Crystal; Case; Method; Average outward displacement of the defect's nearest neighbors [Å]; Displacement d_max of the most displaced host atom [Å]
wurtzite cadmium telluride; neutral tellurium vacancy, supercell of 36 atoms; PBEsol; -0.359; 1.308